| Formula | System | Functional | Remark | Result |
|---|---|---|---|---|
| clean Mo(110) | MoO2Cl2 adsorbed on a full inhibitor layer of hexamethyldisilazane (bound by SiMe3(NHSiMe3) → SiC3H10N* + SiC3H9*; 1.3 per nm²), 1.54 nm² surface unit cell, gas-phase pressure of 10 Pa | transition-state theory on rev-vdW-DF2//r²SCAN+rVV10 | not checked against measurements; the adsorbed precursor is ionized, so this holds only at about one per cell; with estimated vibrations | log10 of the equilibrium fractional coverage by the intact molecule, ignoring reactions (400 °C) -9.5 |
| cyclic C(CCH3)CHCH(O)CHCH adsorbed on the Ru(10-11) surface | - | r²SCAN+rVV10//rev-vdW-DF2 | the same calculation in rev-vdW-DF2 missed its lab check | formation energy (against CH4(g), H2O(g) and H2(g)) 5.94 eV |